Computed values

crystal & space group & method & effective mass of electrons [m_0] \\
\hline
orthorhombic potassium magnesium trichloride & Pnma, no. 62 & r2SCAN & 0.45 \\
orthorhombic MgNiCl$_4$ & Imma, no. 74 & r²SCAN+U & 4.90 \\
rhombohedral ZnGeSe$_2$ & R3m, no. 160 & r²SCAN+rVV10 & 0.29 \\
AgIn5Te4Se4 & P-42m & r²SCAN+rVV10 & 0.12 \\
LiScOS & P21/c & r2SCAN & 2.10 \\
orthorhombic BaSbO$_2$Cl & Cmcm, no. 63 & r2SCAN & 0.91 \\
LiFeWO4Cl & P21/m & r²SCAN+U & 4.10 \\
monoclinic Tl$_3$BiI$_4$Br$_2$ & C2, no. 5 & r²SCAN+rVV10 & 0.65 \\